1. β-copper tetraborate: HSE theoretical minimum direct energy gap 4.39 eV, density 4.08 g/cm³, decomposition energy (negative if stable) 34 meV atom⁻¹